With LDA, we obtain for C6H6BrN (No. 11) (at 3 GPa) (remark: doubtful) a hole effective mass (harmonic mean over directions) of 3.067 m0.
Calculations on O8 Sr3 Ta2 (No. 166) (+1% uniaxial strain along [1-100]) with GGA-PBEsol (remark: doubtful) yield a hole effective mass (harmonic mean over directions) of 2.165 m0.
Calculations on CaPb3Ge2O8 (C2) (+1% uniaxial strain along [010]) with r²SCAN (remark: doubtful) yield a hole effective mass (harmonic mean over directions) of 1.657 m0.
With BLYP+D3, we obtain for Mg2 O4 Sn1 Zn1 (No. 10) (at 4 GPa) (remark: doubtful) a hole effective mass (harmonic mean over directions) of 0.889 m0.
Calculations on Ba2 Br2 F1 H1 (No. 115) with MS2 yield a hole effective mass (harmonic mean over directions) of 1.929 m0.
With r2SCAN+D3(BJ), we obtain for Bi4 S1 Se7 (No. 8) a hole effective mass (harmonic mean over directions) of 0.258 m0.
Calculations on GaAlP2 (P3m1) (-2% biaxial strain in the (0001) plane) with GGA-PBEsol yield a hole effective mass (harmonic mean over directions) of 0.327 m0, an E_strain of 10.54 meV atom⁻¹ and a half-trace of the in-plane stress tensor (compression negative) of -4.167 GPa.
Calculations on C16H14IN3Se2 (No. 1) with rVV10 (remark: doubtful: the cell isn't fully relaxed) yield a hole effective mass (harmonic mean over directions) of 3.568 m0.
With r2SCAN+D4, we obtain for CH4N2Se (No. 113) (+3% biaxial strain in the (001) plane) (remark: doubtful) a hole effective mass (harmonic mean over directions) of 2.452 m0.
With r²SCAN, we obtain for Hf1 Mo4 O16 Zr1 (No. 5) (at 20 GPa) a hole effective mass (harmonic mean over directions) of 2.660 m0.
Calculations on Mn1 O4 Ti1 (No. 14) with r²SCAN yield a hole effective mass (harmonic mean over directions) of 2.005 m0 and a largest single-site spin moment (m_max) of 2.744 Bohr magnetons.
With SCAN+rVV10, we obtain for Hf1 K2 Pb1 Se4 (No. 10) a hole effective mass (harmonic mean over directions) of 0.367 m0.
Calculations on H5 K1 Rb4 (No. 166) with GGA-PBEsol (remark: doubtful) yield a hole effective mass (harmonic mean over directions) of 0.855 m0.
With HSE, we obtain for Na3 Nb1 O8 (No. 121) (remark: doubtful) a hole effective mass (harmonic mean over directions) of 6.128 m0.
With r2SCAN+rVV10, we obtain for C1 Se2 (No. 62) a hole effective mass (harmonic mean over directions) of 1.614 m0.
With TASK, we obtain for Cd1 Pb3 S2 Se2 (No. 160) (-1.5% biaxial strain in the (11-20) plane) a hole effective mass (harmonic mean over directions) of 0.325 m0.